When a nanosheet of monoclinic ordered WS0.25Se1.75 (Cm, No. 8) (2 monolayers) is calculated with DFT (LDA) (remark: doubtful), the ionisation energy is 5.15 eV.
When a neutral Sr vacancy (site 2 of 2) in trigonal Sr3ZrTi2O9 (P-3m1, No. 164) (30-atom simulation cell, with respect to the elemental phases) is calculated with DFT-PBE, the defect formation enthalpy ΔH_f is 8.46 eV.